indium gallium phosphide In2Ga5P7 in #160, uniaxial [0001] strain of +1.5% | HSE06 | calculated band gap: 1.7 eV
AgCdCO3H in #187 | vdW-DF-cx | calculated band gap: 1.6 eV
Fe6IrAl in R-3m | HSE12 | calculated band gap: 0.0 eV
hafnium germanate in #119 | LDA | calculated band gap: 3.0 eV
Na3TaSe4 in I-42m, on the lattice of Na3TaS4 | r2SCAN | calculated band gap: 2.6 eV
hexagonal lanthana in #164, [11-20], [1-100] shear strain component = +3.6% | r²SCANh | calculated band gap: 5.0 eV [measured: unstrained La2O3 (P-3m1): band gap 6.0 eV]
beta-Al2TiO5 in Cmcm, +2.4% biaxial strain in the (001) plane | revTPSS | calculated band gap: 3.0 eV
titanium molybdenum rhenium sulfide TiMoReS6 in #156, at 1 gigapascals | HSE06 | calculated band gap: 0.0 eV
SnHf4S9Se in #156 | HSE06+D3 | calculated band gap: 1.2 eV
Hg2Mg3SeTe4 in #160 | r2SCAN | calculated band gap: 0.8 eV
Pb6H18F2N2Pd in #12 | r²SCANh | calculated band gap: 2.3 eV
Sr2Ag2SeTeF2 in Cmm2 | r²SCANh | calculated band gap: 2.2 eV
La2Pd4Pt2Al in C2/m | vdW-DF3-opt2 | calculated band gap: 0.0 eV
hafnium zirconium sulfide HfZr5S6 in #189 | HISS+SOC | calculated band gap: 0.0 eV
Ti-Mo-Ir compound TiMo5Ir2 in #115 | LDA | calculated band gap: 0.0 eV
RuP in Pnma, at 12 GPa | vdW-DF3-opt2 | calculated band gap: 0.0 eV
nickel indium tin oxide NiIn2SnO6 in #146 | r²SCAN+rVV10 | calculated band gap: 1.3 eV
C9H8BrNO in #2 | HSE06+D3(BJ) | calculated band gap: 3.9 eV
CaIrAl4Si2 in P4/mmm, +1.2% shear strain between [100] and [001] | LDA | calculated band gap: 0.0 eV
Rb2CaMgSb2 in P-4m2, +1% uniaxial strain along [001] | HSE06 | calculated band gap: 1.7 eV
Ti2W2Cu3 in P3m1, on the lattice of Ta2Ti2Cu3 | HSE06 | calculated band gap: 0.0 eV
magnesium mercury zinc telluride Mg2HgZnTe4 in #8 | DSH | calculated band gap: 2.1 eV
SbGa2NAs2 in Imm2 | GAM | calculated band gap: 0.0 eV
CaIrO3-type gallium(III) oxide in #63 | evGW0@r²SCAN | calculated band gap: 3.5 eV [measured: Ga2O3 (C2/m): band gap 4.85 eV (300 K)]